{"formula": "BiGa2SbO8", "sg": "Cmmm, No. 65", "case": "neutral Ga on the Bi site, 48-atom supercell", "xc": "HSE06", "calculated ε(lowest unoccupied) − ε(highest occupied) [eV]": 1.433, "net spin magnetization integrated over the cell [Bohr magnetons]": 2, "maximum spin magnetic moment on a single atom [Bohr magnetons]": 0.811}
{"formula": "In8P4As3Sb", "sg": "Cm, No. 8", "case": "Hg dopant on an In site (site 7 of 8), 1/16 substitution", "xc": "HSE06", "calculated ε(lowest unoccupied) − ε(highest occupied) [eV]": 0.000}
{"formula": "pyrite PtN2", "case": "Be dopant on a N site, 1/16 substitution", "xc": "PBEsol", "calculated ε(lowest unoccupied) − ε(highest occupied) [eV]": 0.000}
{"formula": "Y2C3N6", "sg": "C2/m, No. 12", "case": "As dopant on a C site (site 2 of 2), 1/9 substitution", "xc": "r²SCAN", "calculated ε(lowest unoccupied) − ε(highest occupied) [eV]": 0.840}
{"formula": "Ga6Al2N3As5", "sg": "P1", "case": "C substituting for N (site 2 of 3), 1 in 6", "xc": "HSE06", "calculated ε(lowest unoccupied) − ε(highest occupied) [eV]": 0.000}
{"formula": "haydeeite (MgH6Cu3O6Cl2)", "case": "neutral vacant Cu site, 36-atom supercell", "xc": "HSE06", "calculated ε(lowest unoccupied) − ε(highest occupied) [eV]": 0.519, "net spin magnetization integrated over the cell [Bohr magnetons]": 3, "maximum spin magnetic moment on a single atom [Bohr magnetons]": 0.745}
{"formula": "VYO4", "sg": "I41/amd, No. 141", "case": "Cr dopant on a vanadium site, 1/8 substitution", "xc": "HSE06", "calculated ε(lowest unoccupied) − ε(highest occupied) [eV]": 2.387, "net spin magnetization integrated over the cell [Bohr magnetons]": 1, "maximum spin magnetic moment on a single atom [Bohr magnetons]": 0.860}
{"formula": "SnSrK2Br6", "sg": "R3, No. 146", "case": "Te dopant on a Br site (site 2 of 2), dopant: Te, 16.7%", "xc": "HSE06", "calculated ε(lowest unoccupied) − ε(highest occupied) [eV]": 0.000}
{"formula": "Sn2Pb2S3Se", "sg": "P4mm, No. 99", "case": "neutral S on the Se site, 32-atom supercell", "xc": "MGGAC", "calculated ε(lowest unoccupied) − ε(highest occupied) [eV]": 0.704}
{"formula": "GaIn5N6", "sg": "Cm, No. 8", "case": "O dopant on a N site (site 6 of 6), dopant: O, 16.7%", "xc": "HSE06", "calculated ε(lowest unoccupied) − ε(highest occupied) [eV]": 0.000}
{"formula": "Sn2GeS3Se3", "sg": "P3m1, No. 156", "case": "neutral Sn self-interstitial, 36-atom supercell", "xc": "HSE06+D3(BJ)", "calculated ε(lowest unoccupied) − ε(highest occupied) [eV]": 0.000}
{"formula": "PtSnHfS6", "sg": "P3m1, No. 156", "case": "Ti dopant on a Sn site, 1/4 substitution", "xc": "rVV10", "calculated ε(lowest unoccupied) − ε(highest occupied) [eV]": 0.050}
{"formula": "alpha-rhombohedral B", "case": "substitutional Li impurity (6-fold site), 1/48 substitution", "xc": "PBEsol", "calculated ε(lowest unoccupied) − ε(highest occupied) [eV]": 0.173}
{"formula": "AlIn6PAs6", "sg": "Imm2, No. 44", "case": "Si dopant on an As site (site 3 of 3), 1/12 substitution", "xc": "HSE06", "calculated ε(lowest unoccupied) − ε(highest occupied) [eV]": 0.000}
{"formula": "Ge7S3SeTe3", "sg": "P1", "case": "neutral S interstitial, 70-atom cell", "xc": "HSE06", "calculated ε(lowest unoccupied) − ε(highest occupied) [eV]": 0.089}
{"formula": "SnGe7SeTe7", "sg": "P1, No. 1", "case": "neutral vacant Te site (site 2 of 7), 32-atom supercell", "xc": "HSE06", "remark": "doubtful: a label or description may not fit the structure that was computed", "calculated ε(lowest unoccupied) − ε(highest occupied) [eV]": 0.000}